Si(100)-(2×1):H,NH$_{2}$ with one of each on every dimer and all NH$_{2}$ along the same edge of the row, Si atom (in ClH2Si; bonded to 2 H and Cl, and to N of the surface) of the adsorbed product of the step N-H* + SiH2Cl2 → N-SiH2Cl* + HCl, adsorbed at an areal density of 0.85/nm²; r²SCAN on r²SCAN+rVV10 geometries (remark: the product may have lower forms); Bader charge of Si (ground state): 2.80 e; Bader charge of Si (with the core hole, counting its charge): 2.25 e; adsorbate's gain of Bader electrons with the core hole (which overstates the charge transfer): 0.40
hydroxylated rutile SnO2(110), with 4.7 terminal OH and 4.7 bridging OH per nm², Si atom (in SiH3; bonded to 3 H, and to O of the surface) of the adsorbed product of the step O-H* + SiH3(NiPr2) → O-SiH3* + HNiPr2, coverage 0.78 per nm²; r²SCAN on r²SCAN+rVV10 geometries (remark: the product may have lower forms); Bader charge of Si (ground state): 2.78 e; Bader charge of Si (with the core hole, counting its charge): 2.22 e; adsorbate's gain of Bader electrons with the core hole (which overstates the charge transfer): 0.28
4H-SiC in P63mc, Mg on Si's site next to S on C's site, 4H polytype, charge 0, on the Si site with 4 C at 1.88 to 1.89 Å and the C site with 4 Si at 1.89 Å; r2SCAN; Bader charge of Si (one atom 4.4 Å from the defect's centre): 2.73 e
amorphous SiO$_{2}$ (OSiMe3: 2.1 nm⁻², OH: 2.1 nm⁻²), surface Si atom (bonded to O and 2 C, and to O of the adsorbate; 1.5 Å below the adsorbate-free surface's top heavy atom) beside reacted acetone (turned into C4H9O (with CH3 from the slab, on Si)), adsorbed at an areal density of 0.69/nm²; r²SCAN on r²SCAN+rVV10 geometries (remark: one small patch, and a learned potential made the glass; the surface is metastable, as it has a lower form; other products may be lower); Bader charge of Si (ground state): 3.01 e; Bader charge of Si (with the core hole, counting its charge): 2.63 e